When the tetragonal BSbO<sub>4</sub> (100) surface (space group I-4, no. 82) (12.0 Å film) is calculated with LDA (remark: doubtful: it includes the strain energy of another functional's geometry), the surface energy per unit area is 1.34 J/m^2. We ran r2SCAN on the (11-20) surface of Cd2SSe (space group R-3m) (5.9 Å film) and found that its surface energy per unit area is 0.79 J/m^2. We ran PBEsol on the monoclinic NbTe<sub>2</sub> (010) surface (space group C2/m, no. 12) (3.6 Å film) and found that its surface energy per unit area is 0.67 J/m^2. When the L21 Co<sub>2</sub>FeAl (110) surface (8.0 Å film) is calculated with PBEsol, the surface energy per unit area is 2.61 J/m^2. When the orthorhombic MnP (100) surface (space group Pnma, no. 62) (7.7 Å film) is calculated with CHGNet 0.3.0 (machine-learned potential), the surface energy per unit area is 1.26 J/m^2. When the orthorhombic WGeSi (001) surface (space group Cmcm, no. 63) (4.6 Å film) is calculated with PET-OMat-S (machine-learned potential), the surface energy per unit area is 1.64 J/m^2. We ran PBE on the orthorhombic SnS (010) surface (space group Pnma, no. 62) (8.1 Å film) (remark: doubtful: it includes the strain energy of another functional's geometry) and found that its surface energy per unit area is 0.29 J/m^2. We ran LDA on the monoclinic CdZn<sub>2</sub>SSe<sub>2</sub> (010) surface (space group Cm, no. 8) (8.1 Å film) (remark: doubtful: it includes the strain energy of another functional's geometry) and found that its surface energy per unit area is 0.47 J/m^2. Experiment gives SrF2 (fluorite, Fm-3m) a surface energy of 0.356 J/m² (controlled cleavage). When the fluorite SrF<sub>2</sub> (110) surface (6.0 Å film) is calculated with LDA, the surface energy per unit area is 0.74 J/m^2. When the (100) surface of VCoB2 (space group I-4m2) (5.9 Å film) is calculated with PET-OMat-S (machine-learned potential), the surface energy per unit area is 3.51 J/m^2. When the orthorhombic Pd<sub>2</sub>Ni<sub>3</sub> (001) surface (space group Immm, no. 71) (6.8 Å film) is calculated with PBEsol (remark: doubtful: it includes the strain energy of another functional's geometry), the surface energy per unit area is 2.08 J/m^2. When the (010) surface of PbHfS3 (space group Pnma) (3.8 Å film) is calculated with PBEsol (remark: doubtful: it includes the strain energy of another functional's geometry), the surface energy per unit area is 0.42 J/m^2. We ran PBEsol on the orthorhombic ZrP<sub>2</sub> (010) surface (space group Pnma, no. 62) (5.2 Å film) and found that its surface energy per unit area is 1.47 J/m^2. We ran PET-OMat-S (machine-learned potential) on the (100) surface of W2Mo (space group C2/m) (19.1 Å film) and found that its surface energy per unit area is 3.53 J/m^2. When the (110) surface of LiSi2N3 (space group Cmc21) (13.8 Å film) is calculated with LAK (remark: doubtful: it includes the strain energy of another functional's geometry), the surface energy per unit area is 1.82 J/m^2. When the orthorhombic Ta<sub>2</sub>NbC<sub>3</sub> (010) surface (space group Immm, no. 71) (6.7 Å film) is calculated with LDA (remark: doubtful: it includes the strain energy of another functional's geometry), the surface energy per unit area is 1.93 J/m^2. When the (101) surface of Th2Ga (space group I4/mcm) (9.1 Å film) is calculated with LDA (VWN) (remark: doubtful: it includes the strain energy of another functional's geometry), the surface energy per unit area is 1.43 J/m^2. When the tetragonal BaClBr (100) surface (space group P4/nmm, no. 129) (9.9 Å film) is calculated with PET-OMAD-S (machine-learned potential), the surface energy per unit area is 0.21 J/m^2. We ran optB88-vdW on the cotunnite-type SrH<sub>2</sub> (001) surface (space group Pnma, no. 62) (14.4 Å film) (remark: doubtful: it includes the strain energy of another functional's geometry) and found that its surface energy per unit area is 0.73 J/m^2. When the (10-10) surface of wurtzite CdTe (space group P63mc) (4.0 Å film) is calculated with LDA (remark: doubtful: it includes the strain energy of another functional's geometry), the surface energy per unit area is 0.28 J/m^2. We ran PBEsol on the tetragonal Cu<sub>2</sub>GaBSe<sub>4</sub> (100) surface (space group I-4, no. 82) (10.8 Å film) and found that its surface energy per unit area is 0.89 J/m^2. We ran MACE-MPA-0 (machine-learned potential) on the orthorhombic PtPdSi<sub>2</sub> (010) surface (space group Pmc2<sub>1</sub>, no. 26) (12.1 Å film) and found that its surface energy per unit area is 1.75 J/m^2. We ran r2SCAN on the rhombohedral PbSnTe<sub>2</sub> (11-20) surface (space group R-3m, no. 166) (9.0 Å film) (remark: doubtful: it includes the strain energy of another functional's geometry) and found that its surface energy per unit area is 0.25 J/m^2. We ran PBEsol on the B2 NiAl (110) surface (space group Pm-3m, no. 221) (12.3 Å film) (remark: doubtful: it includes the strain energy of another functional's geometry) and found that its surface energy per unit area is 1.85 J/m^2.